{"compound": "ordered BeSnP1.5As0.5", "space_group": "C2, monoclinic", "system": "indium incorporated on the tin sublattice, sublattice concentration 1/8", "method": "PBEsol", "substitutional energy [eV]": 0.4}
{"compound": "BaSr2Mg", "space_group": "C2/m, monoclinic", "system": "cadmium incorporated on the magnesium sublattice, sublattice concentration 1/8", "method": "SevenNet-l3i5 (machine-learned potential)", "substitutional energy [eV]": -0.6}
{"compound": "V2W2CN3", "space_group": "Fmm2, orthorhombic", "system": "phosphorus incorporated on the nitrogen sublattice (next to 4 V and 2 W), sublattice concentration 1/9", "method": "r2SCAN", "substitutional energy [eV]": 2.5}
{"compound": "inverse Heusler Fe2CoGe", "system": "zirconium incorporated on the cobalt sublattice, sublattice concentration 1/8", "method": "OFR2", "remark": "doubtful: it includes the strain energy of another functional's geometry", "substitutional energy [eV]": 1.1}
{"compound": "Ti6MoFe", "space_group": "I4/mmm, tetragonal", "system": "niobium incorporated on the molybdenum sublattice, sublattice concentration 1/4", "method": "r2SCAN+SOC", "remark": "doubtful: it includes the strain energy of another functional's geometry", "substitutional energy [eV]": 0.8}
{"compound": "Zr2CoZn", "space_group": "P4/mmm, tetragonal", "system": "niobium incorporated on the zirconium sublattice, sublattice concentration 1/16", "method": "PBEsol", "substitutional energy [eV]": 0.7}
{"compound": "Ni3Zn4", "space_group": "P63/m", "system": "Al substituting for Zn (next to 9 Ni and 3 Zn), 1 in 16", "method": "SG4", "substitutional energy [eV]": -0.9}
{"compound": "Ag2CdSnSSe3", "space_group": "Cm", "system": "Te substituting for Se (site 2 of 2), 1 in 12", "method": "r2SCAN", "substitutional energy [eV]": 0.4}